{"compound": "thallous oxide (Tl2O)", "system": "two-dimensional (2D) nanosheet", "method": "PBE+D3(BJ)", "ionization energy [eV]": 4.74}
{"compound": "wurtzite ZnSe", "space_group": "P63mc", "method": "GGA-PBEsol", "m_e* [mₑ]": 0.10, "experimental value": "ZnSe (F-43m): electron mass 0.147 m_e (single crystal, polaron mass, two-photon magnetoabsorption)"}
{"compound": "ordered W0.5Mo0.5S2", "space_group": "P-6m2, no. 187", "method": "GFN1-xTB (tight binding)", "remark": "doubtful: it relaxed to a cell whose proportions differ from the given one's by over 8%", "volume [Å^3/atom]": 17.3}
{"compound": "Li2BiSbS4", "space_group": "Pmma, no. 51", "system": "2:2 superlattice", "method": "r²SCAN", "E_form [eV atom⁻¹]": -0.76}
{"compound": "Ni6FePt", "space_group": "Fm-3m, no. 225", "system": "1:1 superlattice", "method": "PET-OMat-S (machine-learned potential)", "volume [Å^3/atom]": 11.6}
{"compound": "ordered Si0.375Ge0.375Sn0.25", "space_group": "Pm, no. 6", "system": "1:1 superlattice", "method": "rVV10", "remark": "doubtful: it includes the strain energy of another functional's geometry", "E_form [eV atom⁻¹]": 0.13}
{"compound": "LaYBr3Cl3", "space_group": "P3, no. 143", "system": "2:2 superlattice", "method": "GGA-PBEsol", "E_form [eV atom⁻¹]": -2.25}
{"compound": "Hf2Zn", "space_group": "I4/mmm, no. 139", "method": "GGA-PBEsol", "volume [Å^3/atom]": 19.0}
{"compound": "FeNiB2", "space_group": "P21/m, no. 11", "system": "2:2 superlattice", "method": "GGA-PBE", "computed band gap E_g [eV]": 0.00}
{"compound": "Cu3TeSe", "space_group": "Pmm2", "system": "3 + 3 superlattice", "method": "GGA-PBEsol", "average distance from Se to its 5 nearest neighbors [Å]": 2.479}
{"compound": "W2Re", "space_group": "Fmmm, no. 69", "method": "GGA-PBEsol", "N(E) within ~0.4 eV of E_F [states/eV per atom]": 0.760}
{"compound": "RbAu3PBr", "space_group": "P3m1, no. 156", "method": "HSE06@PBE", "computed band gap E_g [eV]": 0.53}
{"compound": "PtNiSi2", "space_group": "Pmn21, no. 31", "method": "DFT-LDA", "E_form [eV atom⁻¹]": -0.66}
{"compound": "Li6O2BrCl", "space_group": "P4/mmm", "system": "1 + 1 superlattice", "method": "DFT-LDA", "G_H [GPa]": 45.23, "modulus of elasticity (Hill average) [GPa]": 108.0, "Poisson's ratio (Voigt–Reuss–Hill average)": 0.194, "longitudinal sound speed in the polycrystalline material [km s⁻¹]": 6.589, "speed of sound (shear waves, polycrystal) [km s⁻¹]": 4.060, "Θ_D (elastic) [K]": 591.9}
{"compound": "tungsten diselenide (WSe2)", "system": "two-dimensional (2D) nanosheet, two monolayers in the same orientation, selenium above tungsten", "method": "PBE+D3(BJ)", "interlayer binding energy of the bilayer [J m-2]": 0.554}
{"compound": "SnGe3S2Se2", "space_group": "Pm", "method": "DFT-LDA", "directionally averaged hole effective mass (harmonic mean) [mₑ]": 0.315}